crystal & symmetry & case & theory & remark & result \\
\hline
orthorhombic LaNiGe₂ & Cmcm, No. 63 & (001) facet, 8.4 Å film & DFT-PBEsol & - & density of electronic states g(E) within roughly 0.2 eV on either side of the Fermi level 0.594 states/eV per atom \\
tetragonal Zr₄CuGa & P4/mcc, No. 124 & (101) facet, 6.1 Å film & DFT-HSE06 & - & density of electronic states g(E) within roughly 0.2 eV on either side of the Fermi level 0.824 states/eV per atom \\
trigonal SrMgAg₂Ga₂ & P3̄m1, No. 164 & (112̄0) facet, 9.0 Å film & mTASK & doubtful & density of electronic states g(E) within roughly 0.2 eV on either side of the Fermi level 0.436 states/eV per atom \\
tetragonal Nb₅Se₄ & I4/m, No. 87 & (001) facet, 5.1 Å film & DFT-HSE06 & doubtful & density of electronic states g(E) within roughly 0.2 eV on either side of the Fermi level 0.414 states/eV per atom \\
tetragonal Sc₄TiN₄ & I4/m, No. 87 & (100) facet, 3.5 Å film & WC & - & density of electronic states g(E) within roughly 0.2 eV on either side of the Fermi level 1.090 states/eV per atom \\
monoclinic Ta₆Nb & C2/m, No. 12 & (100) facet, 15.4 Å film & r2SCAN+SOC & - & density of electronic states g(E) within roughly 0.2 eV on either side of the Fermi level 1.245 states/eV per atom \\
hexagonal Zr₃RhGa₅ & P6̄2m, No. 189 & (101̄0) facet, 22.9 Å film & r2SCAN+SOC & - & density of electronic states g(E) within roughly 0.2 eV on either side of the Fermi level 0.333 states/eV per atom \\
tetragonal SrPdSi₃ & I4mm, No. 107 & (100) facet, 4.3 Å film & DFT-r2SCAN & - & density of electronic states g(E) within roughly 0.2 eV on either side of the Fermi level 0.503 states/eV per atom \\
LaSc5Zn4 & - & (101) film, about 10 Å thick (on the ordered crystal's own axes) & rev-vdW-DF2 & - & density of electronic states g(E) within roughly 0.2 eV on either side of the Fermi level 1.283 states/eV per atom \\
rhombohedral NiAuSn₆ & R3̄, No. 148 & (101̄0) facet, 9.2 Å film & DFT-PBEsol & - & density of electronic states g(E) within roughly 0.2 eV on either side of the Fermi level 0.446 states/eV per atom \\
tetragonal LaRu₂P₂ & I4/mmm, No. 139 & - & DFT-PBEsol & - & density of electronic states g(E) within roughly 0.2 eV on either side of the Fermi level 0.494 states/eV per atom \\
Zr3Te & - & (110) film, about 10 Å thick, with S for the outermost Te & HISS & - & density of electronic states g(E) within roughly 0.2 eV on either side of the Fermi level 0.723 states/eV per atom \\
monoclinic Zr₃W₃N₄ & C2, No. 5 & (100) facet, 15.7 Å film & DFT-HSE06 & - & density of electronic states g(E) within roughly 0.2 eV on either side of the Fermi level 0.343 states/eV per atom \\
MnFe2Ni & P-6m2 & (11-20) surface, 4.9 Å film & DFT-HSE06 & - & density of electronic states g(E) within roughly 0.2 eV on either side of the Fermi level 0.245 states/eV per atom; spin polarization near the Fermi level 5.87 %; largest atomic spin magnetic moment 4.163 μ_B \\
WRu2Al & Fm-3m & (110) surface, 10.7 Å film & DFT-PBEsol & - & density of electronic states g(E) within roughly 0.2 eV on either side of the Fermi level 0.583 states/eV per atom \\
hexagonal CoNiCu₂ & P6̄m2, No. 187 & (112̄0) facet, 7.4 Å film & DFT (LDA) & - & density of electronic states g(E) within roughly 0.2 eV on either side of the Fermi level 1.081 states/eV per atom; spin polarization near the Fermi level -68.94 %; largest atomic spin magnetic moment 1.817 μ_B \\
NaCu4S4 & P-3m1 & (11-20) surface, 3.8 Å film & DFT-PBEsol & - & density of electronic states g(E) within roughly 0.2 eV on either side of the Fermi level 0.279 states/eV per atom \\
tetragonal IrRh₃ & I4/mmm, No. 139 & - & DFT-PBEsol & - & density of electronic states g(E) within roughly 0.2 eV on either side of the Fermi level 1.123 states/eV per atom; ⟨vF⟩ 4.966 10⁵ m/s \\
W3Mo & I4/mmm & (100) surface, 8.9 Å film & DFT-PBEsol & - & density of electronic states g(E) within roughly 0.2 eV on either side of the Fermi level 0.749 states/eV per atom \\
monoclinic Au₂CuSn₄ & C2/m, No. 12 & - & r2SCAN+D3(BJ)-ATM & - & density of electronic states g(E) within roughly 0.2 eV on either side of the Fermi level 0.319 states/eV per atom \\
orthorhombic Pt₂PdB & Cmcm, No. 63 & (100) facet, 8.4 Å film & DFT-r2SCAN & - & density of electronic states g(E) within roughly 0.2 eV on either side of the Fermi level 0.529 states/eV per atom \\
trigonal PtNi₂Cu₃ & P3m1, No. 156 & (112̄0) facet, 3.9 Å film & DFT-HSE06 & - & density of electronic states g(E) within roughly 0.2 eV on either side of the Fermi level 0.265 states/eV per atom; spin polarization near the Fermi level 7.79 %; largest atomic spin magnetic moment 1.027 μ_B \\
Cu & R-3m & (0001) surface, 12.4 Å film & DFT-PBEsol & - & density of electronic states g(E) within roughly 0.2 eV on either side of the Fermi level 0.324 states/eV per atom \\
monoclinic Ba₃TcO₆ & C2/m, No. 12 & - & BEEF-vdW & - & density of electronic states g(E) within roughly 0.2 eV on either side of the Fermi level 0.708 states/eV per atom \\